First-principles data

| crystal | case | method | remark | result |
|---|---|---|---|---|
| monolayer of MoS₂ with S replaced by Cl at 1.4 per nm² | recoil ejection of Cl from the surface, kick along the outward normal to the Cl atom, which has 3 Cl-Mo bonds to the surface and is outermost, 1.40 nm² cell at 0 K | r2SCAN molecular dynamics | not checked against measurements | residual outward Ek of escaped Cl (est., E_recoil = 3.235 eV) 0.21 eV; residual outward Ek of escaped Cl (est., E_recoil = 4.45 eV) 1.38 eV |
| initially clean Mo(100) surface with Cl at a coverage of 1.3 × 10¹⁴ cm⁻² | recoil ejection of Cl from the surface, kick along the outward normal to the Cl atom, which has 2 Cl-Mo bonds to the surface and is outermost, 0.79 nm² cell at 0 K | r2SCAN molecular dynamics | not checked against measurements; the fragment may still share charge with the slab where its flight was stopped | residual outward Ek of escaped Cl (est., E_recoil = 4.892 eV) 0.15 eV |
| initially bare cubic TaN(100), then modified (added Cl: 7.8 per nm²) | recoil ejection of Cl from the surface, kick along the outward normal to the Cl atom, which has 1 Cl-Ta bond to the surface and is outermost, 0.77 nm² cell at 0 K | r2SCAN molecular dynamics | not checked against measurements; r2SCAN probably overstates the slab's magnetism | residual outward Ek of escaped Cl (est., E_recoil = 4.227 eV) 0.22 eV; residual outward Ek of escaped Cl (est., E_recoil = 6.153 eV) 2.03 eV |